| crystal | space group | system | method | result |
|---|---|---|---|---|
| Ni2CoGaO6 | R3, No. 146 | +2% equibiaxial strain in (0001) | DFT-r2SCAN | maximum site-projected spin moment 1.454 Bohr magnetons; total energy per atom referenced to zero strain 9.134 meV/atom; average in-plane stress (tensile positive) 8.204 GPa |
| C8H5NiS5 | P21, No. 4 | at 6 GPa | HISS | maximum site-projected spin moment 0.603 Bohr magnetons |